Within r2SCAN+D4, MoBr3 [Pmmn] is found to have a largest local moment of 1.89 μ_B and a spontaneous magnetization of 0.00 T. cubic MoBaO$_3$ was studied in r²SCAN, where its largest local moment equals 0.82 μ_B, its spontaneous magnetization equals 0.00 T, its abs((N_↑ − N_↓)/(N_↑ + N_↓)) at E$_F$ equals 0.0 % and its min(E$_{non}$-FM) − E$_{FM}$ equals -112 meV per magnetic atom. Within r2SCAN+rVV10, Mn$_5$P$_2$Se$_2$ [P6$_3$mc] is found to have a largest local moment of 4.35 μ_B, a spontaneous magnetization of 0.00 T and a min(E$_{non}$-FM) − E$_{FM}$ of -240 meV per magnetic atom. MoNiN$_2$ [P6$_3$/mmc] was studied in r²SCAN, where its largest local moment equals 1.35 μ_B, its spontaneous magnetization equals 0.00 T and its min(E$_{non}$-FM) − E$_{FM}$ equals -110 meV per magnetic atom. V$_3$AgS$_6$ [P31m] was studied in PBEsol (remark: the magnetic order is undecided), where its largest local moment equals 0.52 μ_B, its spontaneous magnetization equals 0.00 T, its abs((N_↑ − N_↓)/(N_↑ + N_↓)) at E$_F$ equals 0.0 % and its min(E$_{non}$-FM) − E$_{FM}$ equals -2 meV per magnetic atom. Within r2SCAN+U, pyrochlore-type nickel trifluoride is found to have a largest local moment of 1.11 μ_B, a spontaneous magnetization of 0.19 T, an abs((N_↑ − N_↓)/(N_↑ + N_↓)) at E$_F$ of 100 % and a min(E$_{non}$-FM) − E$_{FM}$ of 74 meV per magnetic atom. Within r2SCAN+U+rVV10, cubic K$_2$Mn$_2$S$_3$O$_{12}$ is found to have a largest local moment of 4.30 μ_B, a spontaneous magnetization of 0.00 T and a min(E$_{non}$-FM) − E$_{FM}$ of -3 meV per magnetic atom. Tl2AgFeF6 [P4/m] was studied in r2SCAN+U, where its largest local moment equals 4.01 μ_B, its spontaneous magnetization equals 0.00 T and its min(E$_{non}$-FM) − E$_{FM}$ equals -42 meV per magnetic atom.